When AuTi₂Hf (P4/mmm) (same cell size and shape as HfZr₂Au) is calculated with MS-B86bl, the density of states within about 0.2 eV of the Fermi level is 1.152 states/eV per atom and the mean Fermi velocity is 1.937 10⁵ m/s.

When Sn₂Ge₄SiC (Fmm2) (+0.8% axial strain in the [001] direction) is calculated with DFT-r2SCAN, the density of states within about 0.2 eV of the Fermi level is 0.029 states/eV per atom, the energy relative to the unstrained cell is 0.445 meV/atom and the uniaxial stress, positive in tension is 0.820 GPa.